## Ru(OH)_ads → Ru_ads + OH_ads step on the Al/Ru-terminated RuAl(110) surface
harmonic transition-state theory on optB88-vdW//rev-vdW-DF2 results
remark: the same calculation in rev-vdW-DF2 missed its lab check on barriers
log10 kf(200 °C) in s⁻¹: 6.5
log10 kf(300 °C) in s⁻¹: 7.4
log10 kf(400 °C) in s⁻¹: 8.1
log10 kb (s⁻¹ per site, unit coverages) at 300 °C: 8.6

## a-In–Ga–Zn–O with cation ratio In:Ga:Zn = 3:2:1, O atom (bonded to 1 In and 2 Ga; 3.03 Å from the defect) at an O vacancy holding two H (charge +2; as one H on metal and a hydroxyl; the missing O was bonded to 1 In, 1 Ga and 1 Zn; nearest metals Zn at 1.9 Å, Ga at 1.9 Å, In at 2.3 Å, Ga at 3.3 Å and In at 3.7 Å)
r2SCAN meta-GGA results
remark: such values missed their lab check; a learned potential made the glass
C_Q (e²qQ/h) of ¹⁷O: 4.39 MHz
EFG asymmetry parameter η: 0.85

## fcc Cu Σ5(210)[001] symmetric tilt grain boundary with substitutional Sc, boundary area 0.14 nm² per scandium atom, laterally clamped tension normal to the boundary at 0 K, bicrystal with 30 sites, least width 3.6 Å, boundary spacing 12 Å, clean bicrystal length as gauge length, tension counted positive
RPBE results
normal stress σ at a strain of 0%: -2.0 GPa
normal stress σ at a strain of 3%: 2.8 GPa
normal stress σ at a strain of 6%: 6.8 GPa
normal stress σ at a strain of 9%: 8.5 GPa

## hydroxylated hexagonal La2O3(0001), with 10.0 OH per nm², etch step HBr(g) → Br (on 2 La) + H (on 1 OH) (HBr splitting its H-Br bond, starting over La and O), 1.20 nm² cell
r2SCAN+rVV10 results
remark: the surface has many forms, and lower ones may exist; the surface is metastable, as it has a lower form; charges from the smooth valence density
net Bader charge on the atoms originating from the gas, with the products adsorbed: -0.12 e

## bare (111) surface of cubic bixbyite In2O3, etch step F2(g) → F (on 1 In and 1 O) + F (on 2 In), with the surface's In-O parted (F2 breaking its F-F bond), periodic slab with a lateral area of 1.78 nm²
r2SCAN+rVV10 results
remark: not checked against measurements; no saddle was found; the barrier from the intact adsorbed state is unknown
barrier height above the first point on the reaction path: 0.00 eV

## rhombohedral LaAlO3 [R-3c], Mg on Al's site next to a vacancy of Al, charge -2, atom: O with 1 O at 1.49 Å, 1 Al at 2.09 Å and 4 La at 2.59 to 2.82 Å, 1.8 Å from the defect
PBEsol ΔSCF on r2SCAN geometries results
remark: such values missed their lab check
O 1s binding energy shift with respect to the pristine bulk: 1.84 eV

## gaseous Ni(CH3C(O)O)Cl
PW6B95-D3(BJ)//ωB97X-D3(BJ) results
remark: the singlet is spin-contaminated, so the true gap may be twice this
ΔEST (singlet minus triplet): 34.7 kJ mol⁻¹

## TiSi2 [Cmcm], Ir migration by the vacancy mechanism, on Si's site, paired with a vacancy of Si, axes a < c < b
optB86b-vdW on r2SCAN geometries results
remark: the same calculation in r2SCAN missed its lab check
activation energy of diffusion at a fixed vacancy concentration: 1.28 eV

## SiO2 on Si0.75Ge0.25(001) strained to Si, Si atom (bonded to 1 O at 1.68 Å, 2 Si at 2.34 to 2.46 Å and 1 Ge at 2.44 Å; 1.4 Å from the defect's centre; 0.9 Å into the amorphous SiO2 from the interface) at an O vacancy (charge 0; 1.8 Å into the amorphous SiO2 from the interface) in a stack
HSE06 hybrid DFT results
remark: one small model of the interface; the alloy is an ordered stand-in
ground-state intrinsic atomic orbital charge q_IAO of Si: 0.46 e

## amorphous Ga2O3, Ga atom (bonded to 4 O; 3.29 Å from the defect) (the lower in coupling of 2 such) at interstitial H (charge -1; as H on metal; nearest metals Ga at 1.6 Å, Ga at 1.8 Å, Ga at 3.3 Å, Ga at 3.3 Å and Ga at 3.4 Å)
LAK on r2SCAN geometries results
remark: such values missed their lab check; a learned potential made the glass; usually not the lowest form at this charge; the sign means little, as η is near 1
⁷¹Ga quadrupolar coupling constant C_Q: 12.8 MHz

## antipolar orthorhombic Pbca HfO2 with a scandium cation fraction of 6.25% and a compensating oxygen-vacancy concentration of 1.56% of O sites, film constrained in plane to the (111) net of the polar phase, biaxially strained by +1%, own lowest-energy orientation, alloy modeled by one Hf30Sc2O63 SQS
DFT-LDA results
remark: not checked against measurements
pseudocubic short-axis length: 4.982 Å
intermediate pseudocubic lattice parameter: 5.025 Å
longest cell edge in the pseudocubic setting: 5.202 Å

## near-interfacial V_O defect with one H atom added, a-ZrO2 on a-Al2O3, a-ZrO2 side of interface 1, d = 0.6 Å
HSE06 hybrid DFT results
remark: one site in one model; a metastable level; the passivant doesn't stay bonded at the defect; a nearby site is lower; a lower state of another sort isn't counted; includes a wider rearrangement of the stack; its depth differs with its charge; this method missed its lab check
ε(+3/+2) − E_VBM, a-ZrO2: 4.02 eV
ε(+2/+1) − E_VBM, a-ZrO2: 1.95 eV